According to PBEsol, RaPtBr3Cl3 (Cm) has an enthalpy of formation of -1.21 eV atom⁻¹.